Calculated properties

CH3CH2I* → C2H5* + I* on Rh(111) precovered with 5.0 I/nm², surface cell area 1.01 nm²; rev-vdW-DF2; C-I distance in the transition state (breaking bond) 2.80 Å; magnitude of the transition state's imaginary frequency (rigid slab) 147 cm-1; net Bader charge on the adsorbate in the transition state 0.07 e; zero-point correction to the forward barrier -0.09 eV